DFT results

Formula & Case & Theory & Remark & Result \\
\hline
the gas-phase ligand exchange CuCl + SiH(CH3)3 → CuH + SiCl(CH3)3 & - & PW6B95-D3(BJ)//ωB97X-D3(BJ) & not checked against measurements; the saddle lies below the separated products & enthalpy of the singlet transition state relative to the separated reactants at 298 K -7.2 kJ/mol \\
gas-phase reaction Ti(NEt2)(OMe)3 → Ti(NHEt)(OMe)3 + C2H4 & - & CCSD(T)//PBE0-D3(BJ) & not checked against measurements & one-step enthalpic barrier at 298 K 275.1 kJ/mol \\
gas-phase abstraction Ru(cymene)(tmm) + OH → Ru(cyclo[C(CH(CH2)(CH3))CHCHC(CH3)CHCH])(tmm) + H2O & cymene: p-cymene, tmm: trimethylenemethane & r²SCAN-D4//ωB97X-D3(BJ) & the same calculation in ωB97M-V missed its lab check on activation energies & activation enthalpy at 298 K relative to the separated reactants on the doublet surface -29.5 kJ/mol \\
bimolecular oxidative-addition reaction between PtCl2(CO)(g) and CH4(g) producing PtH(CH3)Cl2(CO)(g) & - & r²SCAN-D4//ωB97X-D3(BJ) & the same calculation in ωB97M-V missed its lab check on activation energies & enthalpy of the singlet transition state relative to the separated reactants at 298 K 47.3 kJ/mol \\